Computed values

We ran DFT (r2SCAN) on Mg2ZnO3 [Cc] (-2.4% biaxial strain in the (001) plane) and found that its distance from Zn to its farthest first-shell neighbor is 1.973 angstrom and its strain perpendicular to the (001) plane is 1.602 %.
When orthorhombic Sr$_{2}$Au$_{2}$ZnSi$_{5}$ [Amm2] (+1% uniaxial strain along [100]) is calculated with DFT (r2SCAN), the distance from Zn to its farthest first-shell neighbor is 2.617 angstrom and the strain averaged over the two transverse directions is -0.310 %.